Simulation summary

According to optB88-vdW, Cr3CoTe4Br4 (P1) has a highest spin moment of any atom of 3.138 μ_B. According to r²SCAN+rVV10, tetragonal copper manganese tungsten selenide Cu$_{6}$MnWSe$_{8}$ (No. 115) has a highest spin moment of any atom of 3.585 μ_B. At the r²SCAN+rVV10 level, Fe incorporated on the Zn sublattice in ilmenite-type ZnGeO$_{3}$ (1 out of 8) shows a highest spin moment of any atom of 3.555 μ_B. At the Hartree-Fock level, Ge incorporated on the Ga sublattice (site 2 of 8) in trigonal Ga$_{8}$Se$_{5}$S$_{3}$ (No. 156) (1 out of 24) shows a highest spin moment of any atom of 0.191 μ_B. According to r²SCAN+rVV10, Si incorporated on the As sublattice (site 1 of 3) in monoclinic Pb$_{2}$As$_{3}$O$_{6}$Br (No. 11) (1 out of 12) (remark: doubtful: differences from other cells or methods may come from unequal k-meshes, smearings or other settings) has a highest spin moment of any atom of 0.144 μ_B. According to r²SCAN, Ca incorporated on the Cu sublattice (site 1 of 5) in triclinic copper tungsten oxide Cu$_{2}$WO$_{4}$ (No. 2) (1 out of 8) (remark: doubtful: the result may have an error that comes from the set-up or the analysis) has a highest spin moment of any atom of 0.269 μ_B. At the HSE12 level, In substituting for Fe in L12 Fe3Pt (Pm-3m) (1 in 24) shows a highest spin moment of any atom of 3.478 μ_B. At the TASK level, triclinic FeGe$_{11}$N$_{12}$O$_{6}$ (No. 1) shows a highest spin moment of any atom of 3.792 μ_B. According to vdW-DF2, a trigonal potassium iron molybdenum oxide KFeMo$_{2}$O$_{8}$(10$\bar{1}$0) slab (No. 164) (9.8 Å thin film) has a highest spin moment of any atom of 1.308 μ_B. According to r²SCAN+rVV10, a monoclinic iron rhodium sulfide FeRhS$_{4}$(001) slab (No. 14) (11.0 Å thin film) has a highest spin moment of any atom of 1.018 μ_B. According to r²SCAN, the (100) surface of BaLaFeO4 (I4mm) (5.6 Å film) has a highest spin moment of any atom of 3.939 μ_B. According to mBEEF, a freestanding sheet of monoclinic copper ruthenium bromide CuRuBr$_{6}$ (No. 12) (number of layers: 2) has a highest spin moment of any atom of 1.378 μ_B.